Calculated properties

Formula; Space group; Theory; Density [g/cm³]; Mean distance to the nearest neighbour [Å]; Lattice constant a [Å]; Mean distance from Cd to its 6 nearest neighbours [Å]
Cd₄RhY; #216; DFT (PBEsol); 8.981; 2.905; 7.799; 2.757